DFT results

- C17H17N3O2 in #7: r2SCAN+rVV10 shifted to the HSE06 gap E_onset (direct absorption, α = 1/μm) 3.15 eV, calculated excess of the optical onset over the energy gap 0.04 eV, E_onset (direct absorption, α = 10/μm) 3.45 eV, linear absorption coefficient (direct transitions, 589 nm) 0.00 per μm, theoretical maximum power conversion efficiency of a 0.5 μm thick solar cell from direct absorption 3.0 %
- C10H9NO5S in #2: r2SCAN+rVV10 C11 18.0 GPa, C12 11.8 GPa, C13 8.8 GPa, C22 15.5 GPa, C23 7.3 GPa, C33 20.7 GPa